First-principles data

compound	system	method	remark	excess energy of Ti on a substitutional site over the most favorable Ti configuration there [eV]
Ti diffusion along the coincidence interface of Ir(111) with Ti-terminated TiN(111)	domain-matched at 16:13 surface unit cells, 13.9° twist, TiN carrying strains of 0.8% and 0.8%	DFT (PBEsol)	the same calculation in r2SCAN missed its lab check; an idealized interface	0.00